Relaxed structures from a DFT study of Ir at the Σ3 (112)[1-10] symmetric tilt grain boundary in bcc Mo

They can include metastable forms and reference structures, such as a clean host or a free molecule. Learned potentials proposed many of the starting structures, and made any amorphous part.

A periodic cell (IrMo119), relaxed in r2SCAN with the first 18 atoms held:
120
Lattice="8.9117 0 0 4.4559 8.186 0 0 0 25.8702" pbc="T T T"
Mo 2.228 0.467 0
Mo 6.684 0.467 0
Mo 2.228 3.196 0
Mo 6.684 3.196 0
Mo 6.684 5.924 0
Mo 11.14 5.924 0
Mo 4.456 2.271 1.358
Mo 8.912 2.271 1.358
Mo 4.456 5 1.358
Mo 8.912 5 1.358
Mo 4.456 7.728 1.358
Mo 8.912 7.728 1.358
Mo 4.456 2.271 24.513
Mo 8.912 2.271 24.513
Mo 4.456 5 24.513
Mo 8.912 5 24.513
Mo 4.456 7.728 24.513
Mo 8.912 7.728 24.513
Mo 2.227 1.373 2.614
Mo 6.683 1.372 2.613
Mo 6.683 4.101 2.614
Mo 11.139 4.102 2.614
Mo 6.683 6.829 2.614
Mo 11.138 6.829 2.615
Mo 4.454 0.447 3.899
Mo 8.908 0.447 3.899
Mo 4.453 3.177 3.901
Mo 8.909 3.177 3.901
Mo 4.454 5.907 3.901
Mo 8.909 5.906 3.901
Mo 2.223 2.271 5.18
Mo 6.68 2.271 5.182
Mo 6.68 4.999 5.181
Mo 11.136 4.999 5.183
Mo 6.68 7.73 5.183
Mo 11.136 7.73 5.184
Mo 4.452 1.367 6.473
Mo 8.908 1.367 6.473
Mo 4.452 4.095 6.472
Mo 8.908 4.096 6.473
Mo 4.451 6.82 6.473
Mo 8.908 6.82 6.473
Mo 2.224 0.45 7.748
Mo 6.68 0.459 7.763
Mo 2.224 3.186 7.772
Mo 6.68 3.188 7.763
Mo 6.68 5.917 7.76
Mo 11.136 5.915 7.775
Mo 4.446 2.282 9.045
Mo 8.913 2.282 9.045
Mo 4.449 5.01 9.049
Mo 8.909 5.01 9.049
Mo 4.455 7.748 9.046
Mo 8.903 7.747 9.046
Mo 2.221 1.367 10.33
Mo 6.677 1.37 10.334
Mo 2.222 4.083 10.342
Mo 6.678 4.094 10.314
Mo 6.678 6.82 10.336
Mo 11.133 6.831 10.341
Mo 4.435 0.474 11.596
Mo 8.918 0.474 11.595
Mo 4.44 3.197 11.595
Mo 8.912 3.196 11.595
Mo 4.444 5.92 11.575
Mo 8.909 5.919 11.575
Ir 2.221 2.186 12.938
Mo 6.674 2.276 12.938
Mo 6.675 4.973 12.939
Mo 11.131 5.006 12.937
Mo 6.673 7.627 12.939
Mo 11.131 7.734 12.938
Mo 4.434 0.467 14.275
Mo 8.917 0.467 14.276
Mo 4.44 3.188 14.278
Mo 8.911 3.188 14.277
Mo 4.443 5.911 14.296
Mo 8.909 5.912 14.296
Mo 2.22 1.362 15.544
Mo 6.677 1.365 15.54
Mo 2.22 4.079 15.531
Mo 6.677 6.815 15.538
Mo 11.133 6.826 15.531
Mo 6.677 4.089 15.56
Mo 4.445 2.277 16.827
Mo 8.912 2.277 16.827
Mo 4.448 5.004 16.823
Mo 8.909 5.005 16.823
Mo 4.455 7.742 16.827
Mo 8.903 7.742 16.827
Mo 2.223 0.446 18.124
Mo 6.679 0.454 18.109
Mo 2.223 3.181 18.1
Mo 6.68 3.183 18.109
Mo 6.679 5.913 18.112
Mo 11.135 5.911 18.096
Mo 4.452 1.365 19.398
Mo 8.907 1.364 19.398
Mo 4.451 4.092 19.399
Mo 8.908 4.093 19.399
Mo 4.451 6.817 19.399
Mo 8.908 6.817 19.399
Mo 2.224 2.269 20.692
Mo 6.68 2.27 20.69
Mo 6.68 4.998 20.691
Mo 11.136 4.998 20.689
Mo 6.68 7.729 20.689
Mo 11.136 7.729 20.688
Mo 4.454 0.445 21.972
Mo 8.908 0.445 21.972
Mo 4.453 3.175 21.97
Mo 8.909 3.175 21.97
Mo 4.453 5.905 21.97
Mo 8.909 5.905 21.97
Mo 2.227 1.371 23.257
Mo 6.683 1.37 23.258
Mo 6.683 4.099 23.258
Mo 11.139 4.1 23.258
Mo 6.683 6.827 23.257
Mo 11.138 6.827 23.256

A periodic cell (IrMo119), relaxed in r2SCAN with the first 18 atoms held:
120
Lattice="8.9117 0 0 4.4559 8.186 0 0 0 25.8702" pbc="T T T"
Mo 2.228 0.467 0
Mo 6.684 0.467 0
Mo 2.228 3.196 0
Mo 6.684 3.196 0
Mo 6.684 5.924 0
Mo 11.14 5.924 0
Mo 4.456 2.271 1.358
Mo 8.912 2.271 1.358
Mo 4.456 5 1.358
Mo 8.912 5 1.358
Mo 4.456 7.728 1.358
Mo 8.912 7.728 1.358
Mo 4.456 2.271 24.513
Mo 8.912 2.271 24.513
Mo 4.456 5 24.513
Mo 8.912 5 24.513
Mo 4.456 7.728 24.513
Mo 8.912 7.728 24.513
Mo 2.226 1.377 2.614
Mo 6.683 1.378 2.614
Mo 6.683 4.107 2.614
Mo 11.138 4.107 2.615
Mo 6.683 6.834 2.613
Mo 11.137 6.834 2.612
Mo 4.453 0.457 3.899
Mo 8.909 0.457 3.901
Mo 4.453 3.185 3.901
Mo 8.909 3.187 3.9
Mo 4.452 5.916 3.9
Mo 8.909 5.914 3.905
Mo 2.223 2.286 5.184
Mo 6.681 2.287 5.184
Mo 6.68 5.013 5.184
Mo 11.136 5.013 5.183
Mo 6.68 7.743 5.183
Mo 11.135 7.744 5.184
Mo 4.452 1.384 6.473
Mo 8.908 1.387 6.473
Mo 4.451 4.117 6.471
Mo 8.908 4.107 6.485
Mo 4.452 6.835 6.465
Mo 8.908 6.84 6.472
Mo 2.221 0.48 7.766
Mo 6.683 0.481 7.767
Mo 2.222 3.213 7.769
Mo 6.682 3.213 7.769
Mo 6.683 5.94 7.765
Mo 11.133 5.94 7.766
Mo 4.45 2.322 9.026
Mo 4.451 7.754 9.011
Mo 8.907 7.773 9.046
Mo 8.907 2.294 9.07
Mo 4.451 5.038 9.056
Mo 8.906 5.055 9.062
Mo 2.244 1.405 10.325
Mo 6.655 1.405 10.326
Mo 6.68 4.124 10.332
Mo 11.131 4.124 10.333
Mo 6.643 6.868 10.351
Mo 11.168 6.867 10.35
Ir 8.904 0.53 11.537
Mo 4.448 0.494 11.565
Mo 4.448 3.21 11.598
Mo 8.904 3.262 11.595
Mo 4.449 5.932 11.605
Mo 8.903 5.982 11.592
Mo 2.17 2.239 12.906
Mo 6.722 2.239 12.907
Mo 6.676 4.976 12.948
Mo 11.129 4.975 12.949
Mo 6.674 7.679 12.964
Mo 11.132 7.681 12.962
Mo 8.904 0.415 14.225
Mo 4.448 0.429 14.266
Mo 4.448 3.139 14.286
Mo 8.903 3.175 14.307
Mo 4.447 5.874 14.309
Mo 8.904 5.878 14.295
Mo 2.208 1.332 15.542
Mo 6.689 1.331 15.542
Mo 2.221 4.054 15.547
Mo 6.676 4.053 15.548
Mo 6.675 6.796 15.537
Mo 11.134 6.796 15.538
Mo 4.45 2.25 16.826
Mo 8.906 2.242 16.82
Mo 4.45 4.979 16.833
Mo 8.906 4.986 16.837
Mo 4.45 7.705 16.835
Mo 8.906 7.717 16.823
Mo 2.223 0.433 18.109
Mo 6.679 0.433 18.109
Mo 2.223 3.163 18.112
Mo 6.679 3.163 18.112
Mo 6.681 5.89 18.111
Mo 11.132 5.89 18.111
Mo 4.452 1.346 19.397
Mo 8.907 1.346 19.401
Mo 4.451 4.073 19.399
Mo 8.907 4.07 19.398
Mo 4.452 6.805 19.399
Mo 8.908 6.806 19.402
Mo 2.224 2.257 20.692
Mo 6.679 2.257 20.692
Mo 6.68 4.987 20.691
Mo 11.136 4.987 20.692
Mo 6.679 7.714 20.691
Mo 11.136 7.714 20.691
Mo 4.453 0.436 21.973
Mo 8.909 0.438 21.971
Mo 4.453 3.165 21.972
Mo 8.909 3.166 21.973
Mo 4.453 5.894 21.972
Mo 8.909 5.893 21.971
Mo 2.227 1.365 23.258
Mo 6.683 1.365 23.258
Mo 6.682 4.093 23.259
Mo 11.139 4.093 23.259
Mo 6.682 6.823 23.258
Mo 11.139 6.823 23.258

A periodic cell (IrMo119), relaxed in r2SCAN with the first 18 atoms held:
120
Lattice="8.9117 0 0 4.4559 8.186 0 0 0 25.8702" pbc="T T T"
Mo 2.228 0.467 0
Mo 6.684 0.467 0
Mo 2.228 3.196 0
Mo 6.684 3.196 0
Mo 6.684 5.924 0
Mo 11.14 5.924 0
Mo 4.456 2.271 1.358
Mo 8.912 2.271 1.358
Mo 4.456 5 1.358
Mo 8.912 5 1.358
Mo 4.456 7.728 1.358
Mo 8.912 7.728 1.358
Mo 4.456 2.271 24.513
Mo 8.912 2.271 24.513
Mo 4.456 5 24.513
Mo 8.912 5 24.513
Mo 4.456 7.728 24.513
Mo 8.912 7.728 24.513
Mo 2.227 1.373 2.613
Mo 6.683 1.372 2.612
Mo 6.683 4.101 2.613
Mo 11.139 4.102 2.615
Mo 6.683 6.831 2.615
Mo 11.139 6.828 2.618
Mo 4.454 0.449 3.901
Mo 8.908 0.45 3.901
Mo 4.453 3.179 3.9
Mo 8.91 3.179 3.9
Mo 4.454 5.906 3.899
Mo 8.909 5.905 3.899
Mo 2.224 2.272 5.181
Mo 6.68 2.272 5.181
Mo 6.68 5.004 5.179
Mo 11.136 4.992 5.194
Mo 6.681 7.725 5.172
Mo 11.136 7.729 5.179
Mo 4.451 1.367 6.472
Mo 8.91 1.367 6.472
Mo 4.449 4.096 6.474
Mo 8.911 4.097 6.474
Mo 4.452 6.824 6.471
Mo 8.909 6.824 6.471
Mo 2.224 0.45 7.73
Mo 6.68 3.199 7.75
Mo 6.681 0.46 7.761
Mo 2.225 3.165 7.793
Mo 6.681 5.919 7.764
Mo 11.136 5.935 7.773
Mo 4.483 2.295 9.026
Mo 8.876 2.295 9.026
Mo 4.445 5.018 9.04
Mo 8.914 5.018 9.04
Mo 4.482 7.767 9.059
Mo 8.877 7.768 9.058
Ir 2.222 1.393 10.339
Mo 6.678 1.357 10.325
Mo 6.678 4.075 10.331
Mo 11.134 4.123 10.32
Mo 6.678 6.793 10.323
Mo 11.134 6.84 10.333
Mo 4.464 0.447 11.603
Mo 8.89 0.448 11.603
Mo 4.421 3.162 11.553
Mo 8.932 3.161 11.554
Mo 4.449 5.918 11.576
Mo 8.903 5.918 11.576
Mo 6.675 2.251 12.928
Mo 6.675 4.973 12.925
Mo 11.13 4.991 12.929
Mo 6.675 7.727 12.908
Mo 2.219 2.275 12.972
Mo 11.131 7.7 12.953
Mo 4.451 0.443 14.287
Mo 8.902 0.443 14.287
Mo 4.44 3.176 14.274
Mo 8.912 3.178 14.274
Mo 4.452 5.905 14.287
Mo 8.9 5.905 14.287
Mo 2.221 1.353 15.531
Mo 6.677 1.356 15.541
Mo 6.677 4.078 15.542
Mo 6.677 6.811 15.54
Mo 11.133 4.087 15.553
Mo 11.134 6.808 15.551
Mo 4.45 2.275 16.828
Mo 8.907 2.276 16.828
Mo 4.454 5.004 16.825
Mo 8.904 5.004 16.825
Mo 4.452 7.734 16.83
Mo 8.905 7.734 16.829
Mo 2.224 0.452 18.109
Mo 6.68 0.454 18.11
Mo 2.224 3.18 18.107
Mo 6.68 3.182 18.109
Mo 6.68 5.911 18.109
Mo 11.135 5.912 18.114
Mo 4.452 1.362 19.4
Mo 8.908 1.362 19.4
Mo 4.453 4.089 19.4
Mo 8.907 4.089 19.4
Mo 4.452 6.817 19.399
Mo 8.908 6.818 19.399
Mo 2.225 2.269 20.692
Mo 6.68 2.269 20.691
Mo 6.681 4.998 20.691
Mo 11.136 4.997 20.691
Mo 6.68 7.727 20.691
Mo 11.136 7.727 20.693
Mo 4.453 0.444 21.971
Mo 8.91 0.444 21.971
Mo 4.453 3.174 21.972
Mo 8.909 3.174 21.972
Mo 4.453 5.903 21.972
Mo 8.909 5.903 21.972
Mo 2.227 1.37 23.258
Mo 6.683 1.369 23.259
Mo 6.683 4.098 23.258
Mo 11.139 4.099 23.259
Mo 6.683 6.827 23.259
Mo 11.139 6.827 23.259

A slab (IrMo119), relaxed in r2SCAN with the first 18 atoms held:
120
Lattice="8.9117 0 0 4.4559 8.186 0 0 0 37.14" pbc="T T F"
Mo 4.454 2.361 16.59
Mo 8.91 2.361 16.59
Mo 4.454 5.09 16.59
Mo 8.91 5.09 16.59
Mo 4.454 7.818 16.59
Mo 8.91 7.818 16.59
Mo 2.226 0.507 17.919
Mo 6.682 0.507 17.919
Mo 2.226 3.236 17.919
Mo 6.682 3.236 17.919
Mo 6.682 5.965 17.919
Mo 11.138 5.965 17.919
Mo 4.454 2.205 19.281
Mo 8.91 2.205 19.281
Mo 4.454 4.934 19.281
Mo 8.91 4.934 19.281
Mo 4.454 7.663 19.281
Mo 8.91 7.663 19.281
Mo 4.451 0.519 6.5
Mo 4.45 3.23 6.503
Mo 8.909 3.213 6.501
Mo 4.453 5.922 6.484
Mo 8.907 5.967 6.523
Ir 8.904 0.472 6.626
Mo 2.261 1.431 7.548
Mo 6.641 1.433 7.548
Mo 6.692 4.146 7.574
Mo 11.124 4.148 7.574
Mo 6.659 6.88 7.585
Mo 11.155 6.879 7.586
Mo 4.453 2.396 8.888
Mo 8.91 2.385 8.871
Mo 4.454 5.114 8.868
Mo 8.909 5.131 8.866
Mo 8.909 7.858 8.874
Mo 4.454 7.808 8.969
Mo 2.217 0.545 10.143
Mo 6.69 0.545 10.143
Mo 2.219 3.273 10.148
Mo 6.688 3.273 10.148
Mo 6.693 5.995 10.162
Mo 11.127 5.995 10.161
Mo 4.454 1.447 11.484
Mo 8.91 1.456 11.495
Mo 4.454 4.177 11.484
Mo 8.909 4.167 11.478
Mo 4.454 6.897 11.493
Mo 8.91 6.907 11.482
Mo 2.224 2.339 12.75
Mo 6.682 2.339 12.75
Mo 6.68 5.068 12.749
Mo 11.139 5.068 12.749
Mo 6.683 7.797 12.754
Mo 11.136 7.797 12.753
Mo 4.454 0.535 14.036
Mo 8.909 0.533 14.035
Mo 4.454 3.262 14.036
Mo 8.91 3.265 14.037
Mo 4.454 5.994 14.038
Mo 8.91 5.994 14.031
Mo 2.227 1.451 15.311
Mo 6.682 1.45 15.311
Mo 6.682 4.179 15.31
Mo 11.137 4.179 15.309
Mo 6.683 6.907 15.314
Mo 11.137 6.906 15.314
Mo 2.226 1.326 20.534
Mo 6.683 1.326 20.534
Mo 2.227 4.054 20.534
Mo 6.682 4.054 20.534
Mo 6.683 6.783 20.534
Mo 11.138 6.783 20.534
Mo 4.455 0.399 21.832
Mo 8.911 0.398 21.832
Mo 4.455 3.127 21.832
Mo 8.911 3.127 21.832
Mo 4.455 5.855 21.832
Mo 8.911 5.856 21.832
Mo 2.228 2.227 23.104
Mo 6.684 2.227 23.104
Mo 6.684 4.956 23.104
Mo 11.139 4.956 23.104
Mo 6.683 7.684 23.104
Mo 11.14 7.684 23.104
Mo 4.456 1.304 24.398
Mo 8.912 1.304 24.398
Mo 4.456 4.033 24.398
Mo 8.912 4.033 24.398
Mo 4.456 6.761 24.398
Mo 8.912 6.761 24.397
Mo 2.228 0.409 25.661
Mo 6.684 0.409 25.661
Mo 2.228 3.137 25.661
Mo 6.684 3.137 25.661
Mo 6.684 5.866 25.661
Mo 11.14 5.866 25.661
Mo 4.456 2.236 26.989
Mo 8.912 2.236 26.988
Mo 4.456 4.964 26.989
Mo 8.912 4.964 26.988
Mo 4.456 7.693 26.989
Mo 8.912 7.693 26.988
Mo 2.228 1.353 28.266
Mo 6.684 1.353 28.266
Mo 2.228 4.081 28.266
Mo 6.684 4.081 28.266
Mo 6.684 6.81 28.266
Mo 11.14 6.81 28.266
Mo 4.455 0.368 29.558
Mo 8.911 0.368 29.558
Mo 4.455 3.097 29.558
Mo 8.911 3.097 29.558
Mo 4.455 5.825 29.558
Mo 8.911 5.825 29.558
Mo 2.228 2.173 30.636
Mo 6.684 2.173 30.636
Mo 6.684 4.902 30.636
Mo 11.14 4.902 30.636
Mo 6.684 7.63 30.636
Mo 11.14 7.63 30.636

A slab (IrMo119), relaxed in r2SCAN with the first 18 atoms held:
120
Lattice="8.9117 0 0 4.4559 8.186 0 0 0 37.14" pbc="T T F"
Mo 4.454 2.361 16.59
Mo 8.91 2.361 16.59
Mo 4.454 5.09 16.59
Mo 8.91 5.09 16.59
Mo 4.454 7.818 16.59
Mo 8.91 7.818 16.59
Mo 2.226 0.507 17.919
Mo 6.682 0.507 17.919
Mo 2.226 3.236 17.919
Mo 6.682 3.236 17.919
Mo 6.682 5.965 17.919
Mo 11.138 5.965 17.919
Mo 4.454 2.205 19.281
Mo 8.91 2.205 19.281
Mo 4.454 4.934 19.281
Mo 8.91 4.934 19.281
Mo 4.454 7.663 19.281
Mo 8.91 7.663 19.281
Mo 4.452 0.482 6.511
Mo 8.908 0.482 6.511
Mo 4.452 3.211 6.511
Mo 8.908 3.211 6.511
Mo 4.452 5.939 6.511
Mo 8.908 5.939 6.511
Mo 2.224 1.407 7.585
Mo 6.68 1.407 7.585
Mo 6.68 4.135 7.585
Mo 11.136 4.135 7.585
Mo 6.68 6.864 7.585
Mo 11.136 6.864 7.585
Mo 4.454 2.392 8.878
Mo 8.91 2.392 8.878
Mo 4.454 5.12 8.878
Mo 8.91 5.12 8.878
Mo 4.454 7.849 8.878
Mo 8.91 7.849 8.878
Mo 2.226 0.546 10.158
Mo 6.682 0.546 10.158
Mo 2.226 3.275 10.158
Mo 6.682 3.275 10.158
Mo 6.682 6.004 10.158
Mo 11.138 6.004 10.158
Mo 4.454 1.45 11.486
Mo 8.91 1.45 11.486
Mo 4.454 4.179 11.486
Mo 8.91 4.179 11.486
Mo 4.454 6.907 11.486
Mo 8.91 6.907 11.486
Mo 2.226 2.341 12.752
Mo 6.682 2.341 12.752
Mo 6.682 5.07 12.752
Mo 11.138 5.07 12.752
Mo 6.682 7.798 12.752
Mo 11.138 7.798 12.752
Mo 4.454 0.536 14.034
Mo 8.91 0.536 14.034
Mo 4.454 3.264 14.034
Mo 8.91 3.264 14.034
Mo 4.454 5.993 14.034
Mo 8.91 5.993 14.034
Mo 2.226 1.451 15.311
Mo 6.682 1.451 15.311
Mo 6.682 4.179 15.311
Mo 11.139 4.179 15.311
Mo 6.683 6.908 15.311
Mo 11.138 6.908 15.311
Mo 2.226 1.327 20.534
Mo 6.682 1.327 20.534
Mo 2.226 4.055 20.535
Mo 6.682 4.056 20.535
Mo 6.683 6.784 20.532
Mo 11.137 6.784 20.532
Mo 4.454 0.4 21.831
Mo 8.91 0.399 21.831
Mo 4.454 3.129 21.832
Mo 8.91 3.13 21.83
Mo 4.454 5.858 21.83
Mo 8.91 5.857 21.835
Mo 2.227 2.231 23.103
Mo 6.682 2.231 23.102
Mo 6.684 4.958 23.103
Mo 11.137 4.958 23.102
Mo 6.682 7.688 23.104
Mo 11.138 7.688 23.105
Mo 4.454 1.303 24.399
Mo 8.91 1.312 24.395
Mo 4.454 4.038 24.397
Mo 8.91 4.029 24.409
Mo 4.454 6.758 24.391
Mo 8.911 6.769 24.394
Mo 2.219 0.408 25.662
Mo 6.69 0.409 25.662
Mo 2.232 3.142 25.663
Mo 6.677 3.142 25.663
Mo 6.683 5.87 25.659
Mo 11.137 5.871 25.659
Mo 4.454 2.244 26.975
Mo 8.91 2.228 27
Mo 4.454 4.979 27.007
Mo 8.91 4.979 26.984
Mo 4.453 7.708 26.958
Mo 8.909 7.703 26.997
Mo 2.241 1.376 28.257
Mo 6.665 1.377 28.256
Mo 2.223 4.085 28.262
Mo 6.685 4.086 28.262
Mo 6.668 6.827 28.277
Mo 11.152 6.828 28.277
Mo 8.909 3.145 29.526
Mo 4.453 0.347 29.611
Ir 8.909 0.344 29.569
Mo 4.452 3.084 29.573
Mo 4.454 5.79 29.57
Mo 8.909 5.859 29.558
Mo 2.18 2.163 30.602
Mo 6.728 2.162 30.601
Mo 6.681 4.897 30.637
Mo 11.136 4.898 30.637
Mo 6.693 7.595 30.643
Mo 11.129 7.594 30.644
